Calculated properties

compound	system	functional	remark	dissociation energy at 0 K [eV]
gas-phase dissociation MoCl4(NMe2)⁻ → MoCl3(NMe2) + Cl⁻	-	ωB97M-V//ωB97X-D3(BJ)	not checked against measurements	2.35
gas-phase dissociation TaF5(OH2)⁺ (rearranged) → TaF5 + H2O⁺	-	ωB97M-V//ωB97X-D3(BJ)	not checked against measurements	1.52
gas-phase dissociation GeEt3⁺ → GeEt2⁺ + C2H5	-	ωB97M-V//ωB97X-D3(BJ)	not checked against measurements	3.43
gas-phase dissociation BMe2(StBu)⁺ → BMe(StBu)⁺ + CH3	-	ωB97M-V//ωB97X-D3(BJ)	not checked against measurements	1.57
the gas-phase dissociation Mo(CO)4(OH2)⁻ → Mo(CO)3(OH2)⁻ + CO	-	ωB97M-V//ωB97X-D3(BJ)	not checked against measurements	1.70
gas-phase dissociation AlH3(py)⁻ → AlH3⁻ + pyridine	py: pyridine	ωB97M-V//ωB97X-D3(BJ)	not checked against measurements	1.80
gas-phase fragmentation [Co(CO)2(NO)(PH3)]⁺ → [Co(CO)(NO)(PH3)]⁺ + CO	-	ωB97M-V//ωB97X-D3(BJ)	not checked against measurements; far from the other functionals; spin-contaminated	0.88
the gas-phase dissociation NiCl2(cod)⁻ → NiCl(cod)⁻ (rearranged) + Cl	cod: 1,5-cyclooctadiene	ωB97M-V//ωB97X-D3(BJ)	not checked against measurements; the double hybrid and the other functionals disagree	4.39
loss of F⁻ from gaseous InF2(NH2)⁻ to give InF(NH2)	-	ωB97M-V//ωB97X-D3(BJ)	not checked against measurements	2.95
gas-phase dissociation W(NtBu)2(NMe2)2⁻ → W(NtBu)(NMe2)2 + NtBu⁻	-	ωB97M-V//ωB97X-D3(BJ)	not checked against measurements	5.18
gas-phase cleavage of the parent ion SiH3Cl⁺ into the fragment ion SiH3⁺ and atomic Cl	-	ωB97M-V//ωB97X-D3(BJ)	not checked against measurements	1.47
gas-phase dissociation HfCpF⁻ → HfF⁻ + Cp	-	ωB97M-V//ωB97X-D3(BJ)	not checked against measurements	4.80